Calculated properties

When Ge7P16Se7 (Pm, No. 6) is calculated with r2SCAN+rVV10, the incompressibility is 30 GPa.
When IrGe2 (Fm-3m) is calculated with r2SCAN+rVV10, the theoretical bandgap is 0.00 eV.
We ran r2SCAN+rVV10 on the (10-13) surface of Mg2ScS3 (P-3m1) and found that its surface energy per unit area is 0.85 J m⁻².
We ran r2SCAN meta-GGA on the (010) surface of Pb2SnGeTe4 (Cm) and found that its surface energy per unit area is 0.31 J m⁻².
When CdGeTeSe (P3m1, No. 156) is calculated with r2SCAN+rVV10, the formation enthalpy is -0.32 eV/atom.
We ran r2SCAN+U on MgMn(CO3)2 (R-3, No. 148) and found that its formation enthalpy is -2.08 eV/atom.
We ran r2SCAN meta-GGA on Y5Ir2Pb (I4/mcm, No. 140) and found that its spin polarization of the current (negative for minority spin) is 0.00 %.
We ran HSE06 hybrid DFT on Ag3Ir5S9 (P-31m, No. 162) and found that its formation enthalpy is -0.46 eV/atom.